DFT results

Q: What does DFT-r2SCAN give for Ca3HfMn2O9 (P-3m1) (remark: doubtful)?
A: The electron effective mass is 0.61 electron masses.

Task: estimate the DFT-r2SCAN result for ordered Mg0.4Hg0.6Se (I-4m2).
Answer: electron effective mass 0.08 electron masses

Task: estimate the HLE16 result for BiH2LuO2S2 (Pm) (on the lattice of YLuH2O2S2).
Answer: electron effective mass 0.48 electron masses

Q: What does DFT-PBEsol give for HfO2 (Pmn21) (+1.12% shear strain between [100] and [010]) (remark: doubtful)?
A: The electron effective mass is 1.11 electron masses.

Task: estimate the DFT-r2SCAN result for Co5Sb5V4 (I-4) (+1% biaxial strain in the (100) plane) (remark: doubtful).
Answer: electron effective mass 1.20 electron masses

Task: estimate the MGGAC result for AgCl3Mg (R-3).
Answer: electron effective mass 0.41 electron masses

Q: What does rVV10 give for SnBrI (Pnma) (+1.5% biaxial strain in the (001) plane, other dimensions held)?
A: The electron effective mass is 0.42 electron masses.

Q: What does BLYP give for MnGe3SSe3 (Cm) (remark: not the ground state; doubtful: the gap is so narrow that the bands may be inverted)?
A: The electron effective mass is 0.61 electron masses.